r²SCAN + spin-orbit coupling gives conduction electrons in Ga₂Ca₅As₆ [Pbam, orthorhombic] (remark: The undoped crystal's own electrons and holes change the coefficient by 10 μV/K or more up to 10¹⁹ per cm³ at 600 K and up to 10¹⁹ at 900 K, and the second set's often at heavier doping and lower temperature too. Those values hang on the gap, and on giving electrons and holes the same relaxation time. r2SCAN usually makes a gap too narrow. HSE06 gives these bands a gap of 0.69 eV) a thermopower at 900 K for a doping level of 1e+18 cm⁻³ of -58 uV/K, a thermopower at 900 K for a doping level of 1e+19 cm⁻³ of -145 uV/K, a thermopower at 900 K for a doping level of 1e+20 cm⁻³ of -188 uV/K and a thermopower at 900 K for a doping level of 1e+21 cm⁻³ of -41 uV/K.